{"compound": "PtPd3", "space_group": "P-6m2", "method": "RPA@r2SCAN", "relative energy vs. the Pm-3m polymorph [meV atom⁻¹]": 18.63}
{"compound": "Cu3Ge", "space_group": "P6_3/mmc", "method": "HSE06", "remark": "doubtful: it includes the strain energy of another functional's geometry", "relative energy vs. the Pm-3m polymorph [meV atom⁻¹]": -15.38}
{"compound": "Ni3Si", "space_group": "I4/mmm", "method": "MACE-MPA-0 (machine-learned potential)", "relative energy vs. the Pm-3m polymorph [meV atom⁻¹]": 24.95}
{"compound": "KTaO3", "space_group": "Cmmm", "method": "PET-OMat-S (machine-learned potential)", "relative energy vs. the Pm-3m polymorph [meV atom⁻¹]": 28.65}